Computed values

Formula	Space group	System	Functional	Remark	Result
hexagonal Mg4IrNiIn2	P-6m2, No. 187	aluminum incorporated on the magnesium sublattice (next to 3 In, 3 Ir, 4 Mg and 1 Ni), 6.25% Al	r²SCAN+rVV10	-	density of states within about 0.4 eV of the Fermi level 0.429 states/eV per atom
hexagonal La2RuIr3	P6_3/mmc, No. 194	-	HSE06	-	density of states within about 0.4 eV of the Fermi level 0.538 states/eV per atom
triclinic ZrTiSi4	P-1, No. 2	-	OFR2	-	density of states within about 0.4 eV of the Fermi level 0.292 states/eV per atom
tetragonal ruthenium oxide	P4_2/mnm, No. 136	phosphorus incorporated on the ruthenium sublattice, 12.5% P	SOGGA	-	density of states within about 0.4 eV of the Fermi level 0.631 states/eV per atom
tetragonal Ta4FeZn	P4/mcc, No. 124	neutral iron-site vacancy, 24-atom cell	PBEsol	-	density of states within about 0.4 eV of the Fermi level 1.039 states/eV per atom
trigonal TiSi4TaC6	P3m1, No. 156	phosphorus incorporated on the silicon sublattice (site 1 of 4), 1 in 16	HSE06	-	density of states within about 0.4 eV of the Fermi level 0.119 states/eV per atom
LaGa6Al	P4/mmm	Ni substituting for Al, 1 in 4	r²SCAN+rVV10	-	density of states within about 0.4 eV of the Fermi level 0.331 states/eV per atom
tetragonal NbRu3Si2	P4/mmm, No. 123	manganese incorporated on the ruthenium sublattice (13-fold site), 1 in 12	r²SCAN	-	density of states within about 0.4 eV of the Fermi level 0.507 states/eV per atom
orthorhombic TaNb2Ru5	Pbam, No. 55	-	HSE06	-	density of states within about 0.4 eV of the Fermi level 0.329 states/eV per atom
hexagonal ZrWMo2S8	P-6m2, No. 187	-	optB86b-vdW	-	density of states within about 0.4 eV of the Fermi level 0.151 states/eV per atom
tetragonal CrPt2Al	P4/mmm, No. 123	-	PBEsol	-	density of states within about 0.4 eV of the Fermi level 0.593 states/eV per atom; spin polarisation near the Fermi level 41.13 %; largest spin moment on one atom 3.112 μB
tetragonal Hf4Mn	I4/m, No. 87	titanium incorporated on the hafnium sublattice, 1 in 20	PBEsol	-	density of states within about 0.4 eV of the Fermi level 1.015 states/eV per atom
Co2Ni2IrAl5	C2/m	-	OFR2	-	density of states within about 0.4 eV of the Fermi level 0.485 states/eV per atom
CoPdO3	R-3	-	HSE06	-	density of states within about 0.4 eV of the Fermi level 0.621 states/eV per atom
MgAgCu2	I-4m2	-	vdW-DF3-opt1	-	density of states within about 0.4 eV of the Fermi level 0.300 states/eV per atom
orthorhombic Sc2LiAlGa	Pmc2_1, No. 26	-	PBEsol	-	density of states within about 0.4 eV of the Fermi level 0.738 states/eV per atom; highest zone-centre vibration of the computed cell 421.4 cm⁻¹; energy of mixing from Sc2LiGa2 and Sc2LiAl2 in the P4/mbm structure -0.877 meV/atom
B2 cobalt aluminide	Pm-3m, No. 221	cadmium incorporated on the aluminum sublattice, 1 in 16	HSE06	-	density of states within about 0.4 eV of the Fermi level 0.161 states/eV per atom
Y3Pd12In	P4/mmm	Sc substituting for Y (site 2 of 2), 1 in 6	r²SCAN	-	density of states within about 0.4 eV of the Fermi level 0.569 states/eV per atom
cubic Cr3Ge	Pm-3n, No. 223	-	HSE03	-	density of states within about 0.4 eV of the Fermi level 0.585 states/eV per atom
orthorhombic PdPtSi2	Pmn2_1, No. 31	-	WC	-	density of states within about 0.4 eV of the Fermi level 0.272 states/eV per atom
La3Ir7Pd2	C2/m	-	OFR2	-	density of states within about 0.4 eV of the Fermi level 0.832 states/eV per atom
orthorhombic CuMnSnSe4	Imma, No. 74	-	GAM	-	density of states within about 0.4 eV of the Fermi level 0.321 states/eV per atom; spin polarisation near the Fermi level 39.99 %; largest spin moment on one atom 3.800 μB
tetragonal WCo3Ni4	I4/mmm, No. 139	palladium incorporated on the cobalt sublattice (next to 4 Co and 8 Ni), 1 in 12	r²SCAN	-	density of states within about 0.4 eV of the Fermi level 0.823 states/eV per atom; spin polarisation near the Fermi level -39.72 %; net spin moment of the cell 24.62 μB; largest spin moment on one atom 2.118 μB
tetragonal Mg6VZnO8	P4/mmm, No. 123	chlorine incorporated on the oxygen sublattice (next to 2 Mg, 2 V and 2 Zn), 6.25% Cl	PBEsol	doubtful: the moment doesn't fit the electron count, so bands are partly filled on this k-mesh	density of states within about 0.4 eV of the Fermi level 0.073 states/eV per atom; spin polarisation near the Fermi level 40.70 %; net spin moment of the cell 6.266 μB; largest spin moment on one atom 2.268 μB
orthorhombic Ti2BN	Cmcm, No. 63	-	HSE12	-	density of states within about 0.4 eV of the Fermi level 0.243 states/eV per atom
orthorhombic La2AlSi	Amm2, No. 38	-	LDA	-	density of states within about 0.4 eV of the Fermi level 0.878 states/eV per atom
tetragonal iron disilicide	-	manganese incorporated on the silicon sublattice, 1 in 16	r²SCAN	-	density of states within about 0.4 eV of the Fermi level 0.277 states/eV per atom; spin polarisation near the Fermi level 22.64 %; net spin moment of the cell 4.381 μB; largest spin moment on one atom 3.575 μB
rhombohedral Ag4GeSb3Te8	R-3m, No. 166	bromine incorporated on the tellurium sublattice (next to 3 Ag and 3 Sb), 1 in 16	HISS	-	density of states within about 0.4 eV of the Fermi level 0.180 states/eV per atom
Ta4Al5	I4/mmm	neutral Ta vacancy, 27-atom cell	HSE06	-	density of states within about 0.4 eV of the Fermi level 0.369 states/eV per atom
V3Co	Pm-3n	Sb substituting for Co, 1 in 8	HSE06	-	density of states within about 0.4 eV of the Fermi level 0.666 states/eV per atom
LiNa2F4	Fd-3m	-	PBEsol	-	density of states within about 0.4 eV of the Fermi level 1.817 states/eV per atom
TiNbGaC	P63mc	neutral Ga vacancy, 32-atom cell	vdW-DF2	-	density of states within about 0.4 eV of the Fermi level 0.444 states/eV per atom